{"formula": "cubic Sr3Ir4Ga4", "sg": "I-43m, cubic", "xc": "r2SCAN", "unscreened plasma frequency [eV]": 2.3, "v_F,rms [×10⁶ m/s]": 0.32, "density of states at the Fermi level for both spins [per eV per atom]": 0.43, "EPC constant λ": 0.35, "electron–phonon transport coupling constant λ_tr": 0.35, "phonon energy at which the cumulative transport electron-phonon coupling reaches half its total [meV]": 12}